Simulation summary

r2SCAN+rVV10 run on mono-H-terminated Si(111), one H per top-layer Si, etch step (*Si)3SiH + H2O(g) → (*Si)2SiH(OH) + *SiH (H2O breaking the Si-Si back bond), 1.15 nm² supercell finished: length of the new Si-O bond in the product = 1.67 Å, length of the new Si-H bond in the product = 1.50 Å
RPBE ΔSCF on r2SCAN+rVV10 geometries run on pristine ruthenium (0001) substrate, N atom (bonded to H, C and N, and to Ru of the surface) of intact adsorbed 1,2,4-triazole, adsorbed at a surface density of 0.99 × 10¹⁴ per cm² (remark: not checked against measurements) finished: core-level N 1s binding-energy shift (relative to N bonded to H, C and N in gaseous triazole, after adding the adsorbate-free surface's work function) = -2.04 eV
transition-state theory on RPBE//r2SCAN+rVV10 run on α-cristobalite SiO2(101) with 4.9 single Si-OH groups per nm², etch step (*CH2)2(*O)SiF + H2O(g) → (*CH2)(*O)SiF(OH) + *CH3 (H2O breaking the Si-C back bond; CH2 in place of two of the site's O neighbours), 1.63 nm² supercell (remark: r2SCAN+rVV10 missed its lab check on barriers) finished: log10 of the rate of crossing the barrier in s⁻¹ (from the gas at 1 Torr, per free site, 25 °C) = -35.8, log10 of the rate of crossing the barrier in s⁻¹ (from the gas at 1 Torr, per free site, 250 °C) = -19.7, log10 of the rate of crossing the barrier in s⁻¹ (from the gas at 1 Torr, per free site, 600 °C) = -11.1, log10 of the rate constant of crossing the barrier in s⁻¹ (from the adsorbed state, 25 °C) = -28.8, log10 of the rate constant of crossing the barrier in s⁻¹ (from the adsorbed state, 250 °C) = -11.3
rev-vdW-DF2 run on solid Ir(cod)(C5H6B) (C5H6B has SMILES B1C=CC=C[CH-]1), P21/c molecular crystal, 4 f.u. per primitive unit cell, hypothetical packing using the Rh analogue as template, disorder reduced to one ordered configuration finished: mean Ir-B bond length = 2.371 Å, mean Ir-C bond length = 2.232 Å, shortest intermolecular H-H contact = 2.01 Å, shortest intermolecular C-H contact = 2.76 Å, shortest intermolecular B-H contact = 3.03 Å
ωB97M-V/SMD//B3LYP-D4 with no outer waters run on aqueous-phase [Sn(C6H5N3)(H2O)3]2+, distorted seesaw, singlet, ligand bound by 1 ring N, protonated at ring N; ligand, in any protonation state: benzotriazole finished: HOMO energy = -9.489 eV, LUMO energy (may be a diffuse state) = -0.045 eV, continuum solvation energy = -810.8 kJ/mol, dipole moment (about the center of mass) = 9.23 D
RPBE-D3//r2SCAN+rVV10 run on RuCp2 adsorbed on amorphous Al2O3 with 7.2 F per nm², undissociated, 0.90 molecules/nm² (remark: not checked against measurements; one small patch, and a learned potential made the glass; the surface is metastable, as it has a lower form) finished: adsorption energy (negative if bound) = -0.92 eV
r²SCAN run on F-43m GaAs containing 3.4×10²⁰ cm⁻³ of Te_As defects (1.56% of As sites), periodically doped with neutral impurities, r2SCAN cell parameters from before doping, excluding SOC (remark: the same calculation in HSE06 missed its lab check) finished: calculated change in the band gap on doping (between the host-like band edges) = 0.013 eV
transition-state theory on optB88-vdW//r2SCAN+rVV10 run on amorphous Si3N4 with surface densities of 4.3 NH2 and 4.3 NH per nm², reaction Ru(dmbd)(CO)3 → RuC9H10O3(NH2)* (in which the surface's Si-N bond parts, with what it took from the surface in brackets; Ru(dmbd)(CO)3 = tricarbonyl(2,3-dimethylbutadiene)ruthenium) at a full inhibitor layer of butanal (bound by butanal → C4H8O*; 0.9 per nm²), 1.16 nm² surface unit cell, gas-phase pressure of 10 Pa (remark: not checked against measurements; its edge-sharing tetrahedra may be unusually reactive; one patch of a glass that a learned potential made; the product can fall back, so it assumes a further step that takes 1 s; the slab has a lower form; with estimated vibrations) finished: log10 of the net rate per site in s⁻¹, ignoring competing reactions (150 °C) = -16.2, log10 of the net rate per site in s⁻¹, ignoring competing reactions (250 °C) = -16.2, log10 of the net rate per site in s⁻¹, ignoring competing reactions (350 °C) = -16.2
r²SCAN run on amorphous InGaZnO4 (cooled at 3 K/ps), O atom (bonded to 2 In and 1 Zn; 2.70 Å from the defect) at an O vacancy holding one H (charge -1; as H on metal; the missing O was bonded to 2 In and 1 Ga; nearest metals Ga at 1.7 Å, In at 1.8 Å, In at 2.2 Å, Ga at 3.3 Å and Zn at 3.5 Å) (remark: not checked against measurements; a learned potential made the glass; it may ionize in a larger cell; metals trap two of the electrons, and in HSE06 such forms are almost never as stable as charge +1; without the cell's charged background, about 0.2 eV higher per unit of positive charge; with the core hole its sign may differ) finished: initial-state O 1s binding-energy shift (relative to its element's mean in the defect-free film) = -0.70 eV, initial-state O 1s binding-energy shift (relative to the same atom without the defect) = -0.25 eV
r²SCAN run on an interstitial O2 molecule in amorphous In-Zn oxide (In:Zn = 1:3), at a site beside a void where it rests at charge -1 as a superoxide ion, with O bonded to Zn at 2.15 Å, Zn at 2.31 Å, and O bonded to Zn at 2.06 Å, Zn at 2.21 Å, Fermi level at the conduction band minimum, against O2 gas (remark: a learned potential made the glass; not checked against measurements, and a related check on crystals missed; without dispersion; one site in one model; in a larger cell the conduction band may take its electrons) finished: formation energy (charge -2) = 0.22 eV
ωB97M-V/SMD//B3LYP-D4 with no outer waters run on the aqueous conversion of [CoCl3(OH)(H2O)2]⁻ (octahedral, singlet) to [CoCl3(OH)]⁻ (tetrahedral, quintet), balanced by liquid water (remark: not checked against measurements; a closed shell was kept, though an open one is lower) finished: standard Gibbs energy change at 25 °C = -37.3 kJ/mol
rev-vdW-DF2 run on AlH3(N(CH3)3) adsorbed on Al/Sc-terminated Al3Sc(111) precovered with 6.9 Cl per nm², supercell area of 1.16 nm² (remark: an adsorbed state may be short-lived; it may split as it lands) finished: net Bader charge on the adsorbate = -0.17 e, work function change on adsorption = -1.28 eV, highest harmonic wavenumber of the adsorbate = 3066 cm-1
LC-ωPBE-D3(BJ)/SMD//B3LYP-D4 run on Si–N bond cleavage by HF together with H3O⁺ in the silicon nitride cluster model Si(NHSiH3)(NH2)2-NHSiH3 in aqueous solution, extra explicit H2O: 3, etchant: 1 mol/L, preassociated, mechanism: associative, path: alternative to lowest found (remark: this method missed its lab check; ωB97M-V's Si-N barriers are far below those from measured etch rates) finished: Gibbs energy barrier at 25 °C (largest rise from the reactants or any minimum reached first) = 47.4 kJ/mol
HISS run on O-vacancy center near the interface of a nitrided SiO2 gate dielectric on polar-oriented 4H-SiC, 2.3 Å inside amorphous SiO2 from interface 2 between nitrided SiO2 and the (000-1) C face of 4H-SiC, 2-fold Si-coordinated site (remark: one site in one model; not converged with the cell's size; the same calculation in HSE06 missed its lab check) finished: transition level above valence band of 4H-SiC (+2/0) = 1.41 eV
TASK on r2SCAN geometries run on Si3Ge (P-4m2) with B on 0.694% of the Si sites (2.5×10²⁰ cm⁻³), ordered alloy, periodic array of neutral dopants, site beside 4 Si, at the undoped r2SCAN lattice, site symmetry -42m, no spin-orbit coupling (remark: the same calculation in HSE06 missed its lab check; another form is close in energy, and other methods may prefer it) finished: calculated change in the band gap (undoped host with as many holes in jellium) = 0.006 eV, optical effective mass (undoped host with as many holes in jellium) = 0.287 m_e, unscreened plasma energy (undoped host with as many holes in jellium) = 1.10 eV
PBE0-D3(BJ)//ωB97X-D3(BJ) run on gas-phase dissociative ionization e⁻ + SH(NEt2) → S(NEt2) + H⁺ + 2 e⁻ (remark: not checked against measurements) finished: thermochemical threshold energy at 0 K = 16.40 eV